Calculated properties

At the HSE06 ΔSCF on r²SCAN+rVV10 geometries level, a surface Hf atom (bonded to 4 O, and to O and F of the adsorbate; 0.8 Å below the adsorbate-free surface's top heavy atom) beside intact adsorbed hexafluoroacetylacetone (enol) on clean monoclinic HfO2(001) slab (coverage 0.95 per nm²) (remark: its lab check passed, but had no case like this; the surface is metastable, as it has a lower form; its calibration, in a metal, may not carry over; at best metastable, as a reacted form is lower; a bond of the surface opens; less sure for a transition metal in a compound) shows a BE(Hf 4f7/2) relative to E_vac of the surface prior to adsorption (single-line experimental calibration) of 22.45 eV.